DFT results

| Formula | Symmetry | System | Functional | Remark | Result |
|---|---|---|---|---|---|
| SiH₃CH₃* ⟶ CH₃* + SiH₃* on Ni/Si-terminated NiSi(111) with an acetylacetonate areal density of 1.9 per nm² | - | 1.54 nm² cell, acac: acetylacetonate | RPBE//rev-vdW-DF2 | only an estimate, as no saddle converged; the reactant is unbound in this method, so this means little | transition-state energy relative to the adsorbed reactant 1.71 eV |
| a C vacancy with added H near the interface of SiO2 on the polar faces of 4H-SiC | - | 3.8 Å into the 4H-SiC from interface 1, the Si face, (0001), of 4H-SiC against SiO2 | HISS | one site in one model; shallow levels aren't counted; the passivant doesn't stay bonded at the defect | most stable defect charge state at the valence-band edge of 4H-SiC 3 e; equilibrium defect charge with EF aligned to the bottom of the conduction band of 4H-SiC -1 e |
| zirconium disilicide (ZrSi₂) | #63 | helium hopping between interstitial positions | r2SCAN+rVV10 on rescaled r2SCAN geometries | not checked against measurements; reaching this path from the most stable site may cost more | activation energy for migration in the (010) plane neglecting zero-point energy 1.51 eV; activation energy for migration in the (010) plane including r2SCAN zero-point energy 1.46 eV |
| bare monoclinic ZrO2(001) | - | etch step *ZrCl3 + *O + HCl(g) → *ZrCl3-Cl + *O-H (HCl splitting its H-Cl bond; once the site has reacted with 3 HCl), 1.07 nm² cell | HSE06-D3(BJ)//r2SCAN+rVV10 | the surface is metastable, as it has a lower form | calculated energy gap Eg of the thin slab with its surface states prior to the reaction 4.95 eV; slab HOMO energy vs. vacuum before the reaction step -8.39 eV; LUMO level of the slab before the etch step (E_vac = 0) -3.43 eV |
| alpha-Al2O3 | R-3c | Ir on Al's site, charge +2, spin 1, about C1 symmetry, nucleus: Al with 6 O at 1.81 to 2.04 Å, 2.89 Å from the atom with the most spin | DFT-HSE06 | the isotropic part lacks core polarization | ²⁷Al principal hyperfine constant Aii (smallest in magnitude) 5.83 MHz; aluminum-27 A-tensor principal value ranked second by magnitude 6.00 MHz; principal ²⁷Al hyperfine coupling of largest magnitude 9.42 MHz |
| bixbyite indium oxide | #206 | molybdenum-oxygen pair (Mo_In–Oᵢ), charge 0, spin 1/2, on the In site with 6 O at a mean 2.19 Å, about C1 symmetry, nucleus: In with 7 O at 2.14 to 2.30 Å, 3.52 Å from the atom with the most spin | DD-PBE0 on HSE06 geometries | the isotropic part lacks core polarization | isotropic hyperfine coupling constant a_iso for ¹¹⁵In 105 MHz; ¹¹⁵In dipolar hyperfine coupling T (A∥ = A_iso + 2T) 2.41 MHz |
| layer of adsorbed acetylacetonate ligands on the Al/Ru-terminated RuAl(110) surface | - | 1.01 nm² cell, acac: acetylacetonate | optB88-vdW//rev-vdW-DF2 | not checked against measurements | coverage-dependent average formation energy per adsorbate, θ = 1.0 nm⁻², relative to CH₄, H₂O and H₂ in the gas phase 3.27 eV; coverage-dependent average formation energy per adsorbate, θ = 2.0 nm⁻², relative to CH₄, H₂O and H₂ in the gas phase 3.22 eV; coverage-dependent average formation energy per adsorbate, θ = 3.0 nm⁻², relative to CH₄, H₂O and H₂ in the gas phase 3.46 eV; coverage-dependent average formation energy per adsorbate, θ = 3.9 nm⁻², relative to CH₄, H₂O and H₂ in the gas phase 4.14 eV |
| non-crystalline InGaZnO₄ formed by cooling at 3 kelvin per picosecond | - | Ga atom (bonded to 4 O; 3.57 Å from the defect) at an O vacancy with one H 3.6 Å away (charge -1; as H on metal; the missing O was bonded to 2 In and 1 Zn; the metals nearest to the vacant site are Zn at 1.4 Å, Ga at 1.5 Å, In at 2.4 Å, Zn at 2.9 Å and Zn at 3.5 Å) | DFT-r2SCAN | such values missed their lab check; a learned potential made the glass; metals trap two of the electrons, and in HSE06 such forms are almost never as stable as charge +1 | C_Q(⁷¹Ga) -28.5 MHz; asymmetry parameter of the nuclear quadrupole interaction 0.74 |
| the reaction Hf(NH3)CpCl3* → Hf(NH2)CpCl3* + H* on Hf/N-terminated HfN(100) | - | - | optB88-vdW//rev-vdW-DF2 | the same calculation in rev-vdW-DF2 missed its lab check; an adsorbate's ring lies on the surface, and has nearly left its metal; the barrier may be far too high, as the path may not begin at the reactant's lowest pose | transition-state energy relative to the adsorbed reactant 1.95 eV |
| hexagonal La2O3 | P-3m1 | F on O's site next to a vacancy of O, in its lowest form at each charge | DFT-r2SCAN | the spin is unsure; the supercell may bias an open shell's anisotropy; not checked against measurements | linear strain dependence of the formation energy under in-plane biaxial tension on (001), defect charge -2, Fermi level pinned at the valence band edge -209 meV/%; strain sensitivity of the defect formation energy under [100] uniaxial tensile stress, signed minimum over orientations (q = -2, Fermi level at VBM) -46 meV/%; max ∂E_form/∂ε for [100] uniaxial stress, tension positive, maximum taken over orientations, charge state q = -2, εF = VBM -28 meV/% |
| c-boron nitride | - | beryllium-carbon pair (Be_B–C_B), ground-state configuration in each charge state | DD-r2SCAN | the pair may not be bound; not checked against measurements | (0/2-) level relative to the valence band maximum 6.17 eV; pressure derivative of the (0/-2) level position above the valence-band maximum 17 meV/GPa; pressure coefficient of the (0/-2) transition level relative to the conduction band, as depth below the CBM -14 meV/GPa |
| perovskite CaTiO3 with 1 Na for Ca and 1 Nb for Ti in 8 formula units | - | one quasi-random cell, stress-free, space group P1, pseudocubic axes a ≤ b ≤ c | PBEsol on r2SCAN+rVV10 geometries | not checked against measurements | mean Born effective charge Z*aa of O -3.10 e; average Z*bb(O) -3.07 e; average Born effective charge of O along the c axis -3.03 e |
| migration of magnesium in the plane of the coincidence interface between Rh(111) and the Ti-terminated (111) face of TiN | - | commensurate 16:13 interface supercell, rotated 13.9°, TiN strained -0.4%/-0.4% | DFT-PBEsol | the same calculation in r2SCAN missed its lab check; an idealized interface | energy of substitutional Mg relative to the lowest-energy Mg configuration there 0.00 eV |
| reaction AlH3(N(CH3)3)* → AlH2(N(CH3)3)* + H* on Al-terminated Al3Ti(110) precovered with 6.4 I per nm² | - | slab cell with a surface area of 1.4 nm² | optB88-vdW//rev-vdW-DF2 | the same calculation in rev-vdW-DF2 missed its lab check on clean surfaces' barriers; an adsorbed state may be short-lived; the layer has a lower arrangement that the search missed | transition-state energy relative to the adsorbed reactant 0.16 eV |
| the reaction TiF4* → TiF3* + F* on Al-terminated γ-TiAl(110) precovered with 6.6 C2H5 per nm² | - | 1.37 nm² cell | RPBE//rev-vdW-DF2 | the surface itself rearranges; the layer rearranges into a higher form than its reference, and a lower one may exist; may include a further rebuilding of the surface; any barrier to entering the layer is left out | transition-state level on the energy profile, with the gas-phase reactant as zero 1.64 eV |
| (V_O + 2H) defect near the interface of orthorhombic Hf₀.₅Zr₀.₅O₂(100) on an amorphous Al₂O₃ layer | - | 0.7 Å into the a-Al₂O₃ from interface 1 | TASK | one site in one model; shallow levels aren't counted; the passivant doesn't stay bonded at the defect | most stable charge state for EF at the valence band maximum of orthorhombic Hf₀.₅Zr₀.₅O₂ 4 e; favoured charge state with the Fermi level at the conduction band edge of orthorhombic Hf₀.₅Zr₀.₅O₂ 0.00 e |